DFT results

compound, symmetry, functional, quadrupole coupling size (H) [MHz], highest NQR line (H) [MHz], field gradient Vzz (I) [×10²¹ V/m²], field gradient's asymmetry (I), quadrupole coupling size (I) [MHz], highest NQR line (I) [MHz]
Ba2HIO6, Cm, r²SCAN, 0.273, 0.207, 10.1, 0.18, 167, 49.9